rhombohedral Ni₃AuSb₈ (R3̄, rhombohedral) by r2SCAN meta-GGA => formation enthalpy -0.14 eV/atom
trigonal Sr₃La₂Pt₄Zn₂ (P3̄m1, trigonal) by r2SCAN+rVV10 => formation enthalpy -0.77 eV/atom
MnFeSi2O6 (C2/c) by r2SCAN+U => formation enthalpy -2.59 eV/atom
monoclinic Rb₂K(CO₃)₂ (C2/m, monoclinic) by r2SCAN meta-GGA => formation enthalpy -1.74 eV/atom
monoclinic Ac₃ZnGe (C2/m, monoclinic) by r2SCAN meta-GGA => formation enthalpy -0.43 eV/atom
monoclinic CsTlPuCl₆ (Cc, monoclinic) by r2SCAN+U => formation enthalpy -1.97 eV/atom
monoclinic Ti₆C₂O₃N (C2/m, monoclinic) by r2SCAN meta-GGA => formation enthalpy -2.09 eV/atom
U3Rh4Sn13 (Pm-3n) by r2SCAN meta-GGA => formation enthalpy -0.38 eV/atom
orthorhombic Y₆RhIr₅ (Cmmm, orthorhombic) by r2SCAN meta-GGA => formation enthalpy -0.87 eV/atom
tetragonal AgZnGa₂ (P4/mmm, tetragonal) by r2SCAN meta-GGA => formation enthalpy 0.11 eV/atom
orthorhombic Mg₄AgIn₂ (Cmmm, orthorhombic) by r2SCAN meta-GGA => formation enthalpy -0.08 eV/atom
triclinic NaZnAsO₄·2H₂O (P1̄, triclinic) by r2SCAN meta-GGA => formation enthalpy -1.37 eV/atom